## single Hf atom on unsupported 1H-phase MoS2 monolayer with one Mo atom removed
rev-vdW-DF2 on r2SCAN+rVV10 geometries results
remark: the same calculation in r2SCAN+rVV10 missed its lab check
−ΔE_ads at the most stable site, relative to the free atom: 13.78 eV
energy at the global minimum site vs. adatom on the pristine sheet: -11.17 eV

## Ir (space group Fm-3m), Ti-C pair (Ti on Ir's site and interstitial C), 108-site supercell
RPBE on rescaled r2SCAN geometries results
remark: not checked against measurements; the interaction reaches far, so further shells and periodic images may matter
maximum binding energy among the configurations examined (attraction positive): 0.275 eV

## Cu (space group Fm-3m, no. 225), substitutional-interstitial Mn-C pair (Mn on the Cu site), 108-site supercell, pair separation 4.05 Å, 1 common host neighbor, C coordinated by 6 Cu
PBEsol on rescaled r2SCAN geometries results
remark: not checked against measurements
binding energy (positive for attraction): 0.009 eV

## single Al atom on unsupported 1H-phase WS2 monolayer with a W vacancy and three of the S atoms bonded to it also missing, cut from the upper face
rev-vdW-DF2 on r2SCAN+rVV10 geometries results
remark: the same calculation in r2SCAN+rVV10 missed its lab check
−ΔE_ads at the most stable site, relative to the free atom: 4.12 eV
saddle-point energy for passing through, measured from the free-atom limit: -2.72 eV
energy at the global minimum site vs. adatom on the pristine sheet: -3.08 eV
energy change from an adatom on the pristine sheet to the transition state for crossing the sheet: -1.67 eV